DFT results

titanium tin nitride (Ti2SnN) (R3m) / DFT (PBEsol) / ΔH_f -1.21 eV atom⁻¹
Y-Pt compound Y3Pt (Pnma), (001) slab, 16.1 Å thick layer / r2SCAN+rVV10 / work function Φ 3.48 eV
Sc6As2S (C2/m), (010) slab, 5.6 Å thick layer / DFT (r2SCAN) / mean NN distance 2.622 Å / z_max − z_min of the slab's atomic positions 4.000 Å / shortest nearest-neighbor distance 2.464 Å
tantalum niobium tungsten carbide (Ta2NbW3C6) (Cm), point defect V_Ta[0] (site 2 of 2), 24-atom supercell, referenced to the pure elements / PET-OMAD-S (machine-learned potential) / E_form 6.59 eV
hafnium silver sulfide (HfAg3S4) (P-43m), point defect Zr_Hf, 1/4 substitution / MACE-MPA-0 (machine-learned potential) / substitution energy E_sub 0.05 eV
Nb-Mo compound Nb5Mo3 (P4/mmm), (110) slab, 11.3 Å thick layer / r2SCAN+D3(BJ)-ATM (remark: doubtful: it includes the strain energy of another functional's geometry) / E_surf 2.87 J m-2
alpha-cristobalite beryllium difluoride (P4_12_12), point defect Cl_F, 1/16 substitution / SevenNet-0 (machine-learned potential) / substitution energy E_sub 2.69 eV
TeSe (P2_12_12_1), (010) slab, 6.6 Å thick layer / DFT (PBEsol) / E_surf 0.13 J m-2
indium aluminum arsenide (In3Al4As7) (Cm), point defect V_As[0] (site 5 of 7), supercell of 42 atoms / DFT (PBEsol) (remark: doubtful: the moment doesn't fit the electron count, so bands are partly filled on this k-mesh) / net μ_spin per cell 0.516 Bohr magnetons / largest single-site spin moment (m_max) 0.055 Bohr magnetons
Ba2SeTe (Pmmn) / SCAN+rVV10 / calculated bandgap 1.99 eV
tantalum niobium vanadium carbide (Ta4NbV3C8) (Pmm2), point defect Ge_C (site 4 of 6), 1/16 substitution / DFT (r2SCAN) / density of states within about 0.4 eV of the Fermi energy 0.390 states/eV per atom
Sr-La-Bi compound SrLa2Bi9 (P4/mmm), point defect Mg_Bi (site 2 of 4), 1/18 substitution / r2SCAN+SOC / density of states within about 0.4 eV of the Fermi energy 0.570 states/eV per atom
CoCrP2 (P21/m), (001) surface, 5.8 Å film / DFT (r2SCAN) / mean NN distance 2.253 Å / z_max − z_min of the slab's atomic positions 5.279 Å / shortest nearest-neighbor distance 2.189 Å
Co-Ga compound CoGa5 (I4/mcm), point defect V_Co[0], supercell of 24 atoms / DFT (r2SCAN) / average outward breathing displacement of the defect's nearest neighbours -0.001 Å / largest displacement magnitude among host-lattice atoms 0.141 Å
Li3H3N2 (Pm), point defect V_H[0] (site 1 of 2), supercell of 32 atoms / DFT (PBEsol) / calculated widest DOS gap near the Fermi level E_F 1.726 eV / calculated HOMO-LUMO gap 0.000 eV
Ti2VSi3 (Amm2) / hybrid DFT (HSE06) / density of states within about 0.4 eV of the Fermi energy 0.397 states/eV per atom
strontium bismuth bromide (Sr4BiBr5) (C2/m), point defect H_i[0], 30-atom supercell, referenced to the pure elements / DFT (PBEsol) (remark: doubtful) / E_form 0.84 eV
Ni4Cu2Ag2InSn3 (Imm2) / DFT (PBEsol) / ΔH_f -0.04 eV atom⁻¹
lanthanum nickel germanide (La3Ni2Ge2) (Immm), (010) slab, 8.6 Å thick layer / DFT (r2SCAN) / density of states within about 0.2 eV of the Fermi energy 0.715 states/eV per atom
brownmillerite-type C2A / HISS / calculated widest DOS gap near the Fermi level E_F 6.265 eV / calculated HOMO-LUMO gap 6.265 eV
palladium germanide (Pd2Ge3) (Pnma) / optB88-vdW / density of states within about 0.4 eV of the Fermi energy 0.256 states/eV per atom
hafnium zirconium niobium nitride (HfZr2NbN4) (P4/mmm), (110) slab, 6.7 Å thick layer / HSE03 / density of states within about 0.2 eV of the Fermi energy 0.333 states/eV per atom
Sn4Ge3Si3 (Cm), Bi substituting for Ge (site 1 of 3), 1 in 9 / AM05 (remark: doubtful: it includes the strain energy of another functional's geometry) / substitution energy E_sub 0.63 eV
Mg-Nb-Co compound MgNbCo2 (P4/mmm), (110) slab, 6.4 Å thick layer / DFT (r2SCAN) / magnetic moment 0.30 Bohr magnetons per atom